Simulation summary

* pristine Co(0001), Cl atom (in Cl3OW; bonded to W, and to Co of the surface) of reacted WOCl4 (split into Cl3OW (on Co) and Cl (on Co)), at a coverage of 1.19/nm²: r2SCAN ΔSCF on r2SCAN+rVV10 geometries (remark: not checked against measurements; other products may be lower) ΔBE(Cl 2p3/2) vs. Cl bonded to W in WOCl4(g) (adsorbate-free surface work function Φ added) -2.26 eV, Cl 2p3/2 BE shift, initial-state part (adsorbate-free surface WF added, reference: Cl bonded to W in gas-phase WOCl4) 0.22 eV, Cl 2p3/2 BE shift due to final-state effects, referenced to Cl bound to W in WOCl4 vapor (WF of the adsorbate-free surface added to the BE) -2.48 eV
* reaction Rh(acac)(cod)* → Rh(acac)* + cod* on Rh(211) precovered with 7.9 NH per nm², 1.78 nm² cell, acac: acetylacetonate, cod: 1,5-cyclooctadiene: optB88-vdW//rev-vdW-DF2 (remark: the same calculation in rev-vdW-DF2 missed its lab check on clean surfaces' barriers; the surface itself rearranges; the path may rise further; only an estimate, as no saddle converged) Ea from the adsorbed reactant 1.61 eV, transition-state energy relative to the gas-phase reactant -0.03 eV
* hexagonal niobium nitride [P-6m2], platinum diffusion via vacancies, replacing nitrogen, with a nitrogen-site vacancy as its partner: PBEsol on r2SCAN geometries (remark: the same calculation in r2SCAN missed its lab check) activation energy for diffusion with a frozen-in vacancy concentration 2.55 eV
* CH3CH2O adsorbed on the Ru(0001) surface with 2.5 preadsorbed acetylacetonate ligands per nm², 1.59 nm² cell, acac: acetylacetonate: r2SCAN+rVV10//rev-vdW-DF2 (remark: the same calculation in rev-vdW-DF2 missed its lab check on clean surfaces; an adsorbed state may be short-lived) reaction energy to form it from the gases CH4, H2O and H2 1.21 eV